Calculated properties

As measured, HfO2 (phase not stated) has a smallest direct gap of 5.9 eV.
Q: What does LAK give for hafnium oxide (HfO₂) (C2/m)?
A: The calculated smallest direct gap is 5.953 eV.

When GaP (F-43m) is measured, the smallest direct gap is 2.78 eV (zincblende, 300 K, at zone centre).
Task: estimate the HSE06@PBE result for zinc-blende gallium phosphide (F-43m).
Answer: calculated smallest direct gap 2.804 eV